Simulation summary

We ran HSE06-D3(BJ)//r2SCAN+rVV10 on WCl5 adsorbed on a full inhibitor layer of bis(dimethylamino)dimethylsilane (bound by SiMe2(NMe2)2 + H* → SiC4H12N* + C2H7N; 2.1 per nm²), less one molecule per cell, on amorphous SiO2 with 4.1 OH/nm² (surface cell area 1.45 nm²) (remark: not checked against measurements; a better pose may have been missed; one patch of a glass that a learned potential made; the reference layer relaxed to a lower form; the slab has a lower form) and found that its molecular adsorption energy (negative if bound) is -0.98 eV.
We ran optB88-vdW//r2SCAN+rVV10 on (tert-butylimido)tris(dimethylamido)tantalum adsorbed on a full inhibitor layer of (dimethylamino)trimethylsilane (bound by SiMe3(NMe2) → SiC5H14N* + ½ H2; 2.0 per nm²), less one molecule per cell, on bare tungsten(110) (surface cell area 1.48 nm²) (remark: not checked against measurements) and found that its molecular adsorption energy (negative if bound) is -1.79 eV.
When (1-ethyl-1,4-cyclohexadiene)(ethylbenzene)ruthenium adsorbed on a full inhibitor layer of butylphosphonic acid (bound by BuPO3H2 → PC4H10O3* + ½ H2; 5.7 per nm²) on bare ruthenium(0001) (surface cell area 1.57 nm²) is calculated with r2SCAN+rVV10 (remark: not checked against measurements; crowded by its periodic images; the reference layer relaxed to a lower form), the molecular adsorption energy (negative if bound) is -0.75 eV.
We ran optB88-vdW//r2SCAN+rVV10 on dicarbonyl(methylcyclopentadienyl)(nitrosyl)molybdenum adsorbed on bare Co(0001) (0.84 nm² cell) (remark: not checked against measurements) and found that its molecular adsorption energy (negative if bound) is -2.96 eV.
When HfCl4 adsorbed on a full inhibitor layer of hexafluoroacetylacetone (enol) (bound by Hhfac + NH2* → C5HO2F6* + NH3; 1.7 per nm²), less one molecule per cell, on a-Si3N4 surface bearing 4.3 NH2 groups and 4.3 NH groups per nm² (surface cell area 1.16 nm²) is calculated with rev-vdW-DF2//r2SCAN+rVV10 (remark: not checked against measurements; one patch of a glass that a learned potential made; the slab has a lower form), the molecular adsorption energy (negative if bound) is -1.54 eV.
When SiH2I2 adsorbed on a full inhibitor layer of aniline (bound by aniline → C6H6N* + ½ H2; 4.5 per nm²) on bare TiN(100) (1.78 nm² cell) is calculated with optB88-vdW//r2SCAN+rVV10 (remark: not checked against measurements), the molecular adsorption energy (negative if bound) is -0.46 eV.
When tricarbonyl(2,3-dimethylbutadiene)ruthenium adsorbed on a full inhibitor layer of acetylacetone (enol) (bound by Hacac → C5H7O2* + ½ H2; 2.7 per nm²) on bare Cu(111) (1.48 nm² cell) is calculated with optB88-vdW//r2SCAN+rVV10 (remark: not checked against measurements; the inhibitors move aside, over an unknown barrier), the molecular adsorption energy (negative if bound) is -0.67 eV.
When B2H6 adsorbed on amorphous HfO2 with 6.7 OH/nm² (surface cell area 1.19 nm²) is calculated with optB88-vdW//r2SCAN+rVV10 (remark: not checked against measurements; one patch of a glass that a learned potential made), the molecular adsorption energy (negative if bound) is -0.62 eV.